| Compound | System | Method | Remark | Screening function (0.35 Å apart) | Screening function (0.4 Å apart) | Screening function (0.45 Å apart) | Screening function (0.5 Å apart) | Screening function (0.6 Å apart) | Screening function (0.7 Å apart) |
|---|---|---|---|---|---|---|---|---|---|
| an isolated pair of neutral Se and Pb atoms | lowest electronic state found, the interaction energy over the bare nuclei's repulsion | scalar-relativistic r2SCAN | not checked against measurements | 0.0834 | 0.0659 | 0.0523 | 0.0414 | 0.0267 | 0.0181 |